GeSi$_2$N$_4$ in Cc, neutral Si-on-Ge antisite (Si$_\text{Ge}$), 28-atom cell, from the pure elements / DFT-r2SCAN (remark: doubtful: it includes the strain energy of another functional's geometry) / ΔE$_f$ -2.71 eV
Sb$_2$Se$_2$Te, neutral vacant Se site (Vac$_\text{Se}$) in a sheet, 35-atom cell, from the pure elements / DFT (LDA) (remark: doubtful: it includes the strain energy of another functional's geometry) / ΔE$_f$ 1.46 eV
W$_2$MoN$_3$ in P$\bar{6}$m2, neutral vacant N site (Vac$_\text{N}$) (next to 3 Mo and 3 W), 24-atom cell, from the pure elements / DFT-PBE (remark: doubtful: it includes the strain energy of another functional's geometry) / ΔE$_f$ 0.52 eV
ordered MoS$_{0.25}$Se$_{1.75}$ in P3m1, neutral vacant Se site (Vac$_\text{Se}$) (site 1 of 7), 36-atom cell, from the pure elements / PET-OMat-S (machine-learned potential) (remark: doubtful: it includes the strain energy of another functional's geometry) / ΔE$_f$ 2.78 eV
wurtzite boron nitride, neutral vacant B site (Vac$_\text{B}$), 48-atom cell, B-rich / DFT-r2SCAN / ΔE$_f$ 7.95 eV
δ-WN in P-6m2, neutral B interstitial, 36-atom cell, W-rich / DFT-r2SCAN (remark: doubtful: it includes the strain energy of another functional's geometry) / ΔE$_f$ 3.15 eV
TaNbCN in R3m, neutral O interstitial (O$_\text{i}$), 28-atom cell, from the pure elements / MACE-MPA-0 (machine-learned potential) / ΔE$_f$ -0.10 eV
6R-tantalum disulfide in R3m, neutral vacant S site (Vac$_\text{S}$) (site 2 of 4), 24-atom cell, Ta-rich / rVV10 / ΔE$_f$ 1.24 eV
lithium in Im$\bar{3}$m, neutral vacancy (Vac$_\text{Li}$), 32-atom cell, from the pure elements / MACE-MPA-0 (machine-learned potential) / ΔE$_f$ 0.53 eV [observed: Li (bcc, Im-3m): vacancy formation energy = 0.48 eV]
In$_4$TeSe$_2$S in R3m, neutral Se-on-Te antisite (Se$_\text{Te}$), 32-atom cell, from the pure elements / PET-OMat-S+D3(BJ) (machine-learned potential) / ΔE$_f$ -0.56 eV
diamond cubic Si in Fd-3m, neutral Li interstitial, 54-atom cell, from the pure elements / DFT-r2SCAN / ΔE$_f$ 0.35 eV
ZrSiC2 in R3m, neutral Zr-on-Si antisite, 28-atom cell, from the pure elements / DFT (LDA) (remark: doubtful: it includes the strain energy of another functional's geometry) / ΔE$_f$ -0.44 eV
Zn$_2$Cd$_3$S$_4$Te in I$\bar{4}$m2, neutral vacant Cd site (Vac$_\text{Cd}$) (next to 4 S), 30-atom cell, from the pure elements / DFT-PBEsol / ΔE$_f$ 3.49 eV
Bi$_2$ZrWO$_8$ in C2, neutral vacant O site (Vac$_\text{O}$) (site 1 of 4), 24-atom cell, from the pure elements / DFT-PBEsol (remark: doubtful) / ΔE$_f$ 4.52 eV
Co$_2$NiSi$_6$ in P$\bar{3}$m1, neutral interstitial Co (Co$_\text{i}$), 36-atom cell, from the pure elements / DFT-PBE / ΔE$_f$ -0.01 eV
Ti3Hf2C2N3 in R3m, neutral Ti vacancy (site 3 of 3), 40-atom cell, from the pure elements / PET-MAD-S 1.6 (machine-learned potential) / ΔE$_f$ 6.48 eV
thallium indium disulfide-II in R$\bar{3}$m, neutral vacant S site (Vac$_\text{S}$), 28-atom cell, from the pure elements / DFT-PBEsol / ΔE$_f$ 2.39 eV
GaAlNP in R3m, neutral Ga-on-P antisite, 28-atom cell, from the pure elements / PET-OMat-S (machine-learned potential) / ΔE$_f$ 2.27 eV
Li$_4$Mg$_2$SiSn in Cmm2, neutral Mg-on-Li antisite (Mg$_\text{Li}$) (site 1 of 5), 32-atom cell, from the pure elements / DFT-PBEsol / ΔE$_f$ 0.86 eV
TiTaAl$_2$ in Pmmm, neutral vacant Ta site (Vac$_\text{Ta}$), 32-atom cell, from the pure elements / DFT-PBE (remark: doubtful: it includes the strain energy of another functional's geometry) / ΔE$_f$ 1.55 eV
ordered MgSe$_{0.75}$Te$_{0.25}$ in P3m1, neutral vacant Se site (Vac$_\text{Se}$) (site 2 of 3), 32-atom cell, from the pure elements / DFT-r2SCAN (remark: doubtful: it includes the strain energy of another functional's geometry) / ΔE$_f$ 4.62 eV
MnPdAs in P31m, neutral vacant As site (Vac$_\text{As}$) (next to 3 Mn and 6 Pd), 27-atom cell, from the pure elements / SCAN (remark: doubtful: it includes the strain energy of another functional's geometry) / ΔE$_f$ 0.72 eV
LaGaSc$_2$O$_6$ in R3, neutral vacant Sc site (Vac$_\text{Sc}$) (site 1 of 2), 40-atom cell, from the pure elements / DFT-PBE / ΔE$_f$ 11.87 eV
LiPSe$_2$ in Cc, neutral Li-on-P antisite (Li$_\text{P}$), under +2.4% of biaxial strain in the (100) plane (on the ordered crystal's own axes), 32-atom cell, from the pure elements / DFT-PBE / ΔE$_f$ -0.23 eV
Ga$_7$Te$_{10}$ in R32, neutral vacant Ga site (Vac$_\text{Ga}$) (site 1 of 3), 34-atom cell, Te-rich / PET-OMat-S (machine-learned potential) / ΔE$_f$ 0.99 eV
ZnInAlO$_4$ in R3m, neutral In-on-Al antisite (In$_\text{Al}$), 49-atom cell, from the pure elements / DFT-PBE / ΔE$_f$ 3.77 eV
ordered AlAs$_{0.25}$P$_{0.75}$ in P$\bar{4}$3m, neutral As-on-Al antisite (As$_\text{Al}$), 32-atom cell, from the pure elements / DFT-PBE / ΔE$_f$ 2.52 eV
2H-silicon carbide, neutral Si-on-C antisite (Si$_\text{C}$), under -0.75% of biaxial strain in the (0001) plane, 36-atom cell, C-rich / DFT-PBEsol / ΔE$_f$ 5.01 eV
zincblende zinc sulfide, neutral O interstitial (O$_\text{i}$), 32-atom cell, from the pure elements / DFT (LDA) / ΔE$_f$ -0.03 eV
Pt$_3$Bi$_2$S$_2$ in I2$_1$3, neutral vacant Bi site (Vac$_\text{Bi}$), 28-atom cell, from the pure elements / MACE-MPA-0 (machine-learned potential) / ΔE$_f$ 1.24 eV
α-BiB3O6 in C2, neutral F interstitial, 30-atom cell, from the pure elements / SevenNet-l3i5 (machine-learned potential) / ΔE$_f$ -1.09 eV
WSSe in P$\bar{6}$m2, neutral vacant Se site (Vac$_\text{Se}$), 24-atom cell, from the pure elements / DFT-PBEsol (remark: doubtful: it includes the strain energy of another functional's geometry) / ΔE$_f$ 2.72 eV